## Ni2Si on Si(001), with segregated Ba
r2SCAN with HSE06 band edges results
remark: this method failed its lab check
electron Schottky barrier: 0.35 eV
hole Schottky barrier: 0.77 eV